{"compound": "TbB2", "space_group": "P6/mmm, No. 191", "method": "r2SCAN", "interband ε2 (0.5 eV)": 0.02, "interband ε2 (0.75 eV)": 0.20, "interband ε2 (1 eV)": 0.84, "interband ε2 (1.25 eV)": 3.4, "interband ε2 (1.5 eV)": 6.5, "interband ε2 (2 eV)": 7.1}
{"compound": "NiAu6Zn2", "space_group": "C2/m, No. 12", "method": "r2SCAN", "interband ε2 (3 eV)": 7.5, "interband ε2 (5 eV)": 5.2}
{"compound": "Mg3IrBi", "space_group": "Pmma, No. 51", "method": "r2SCAN", "interband ε2 (0.5 eV)": 32, "interband ε2 (0.75 eV)": 18, "interband ε2 (1 eV)": 12, "interband ε2 (1.25 eV)": 13, "interband ε2 (1.5 eV)": 15, "interband ε2 (2 eV)": 18}
{"compound": "LaCu3Al5", "space_group": "Cmcm, No. 63", "method": "r2SCAN", "interband ε2 (0.5 eV)": 61, "interband ε2 (0.75 eV)": 58, "interband ε2 (1 eV)": 42, "interband ε2 (1.25 eV)": 39, "interband ε2 (1.5 eV)": 39, "interband ε2 (2 eV)": 27}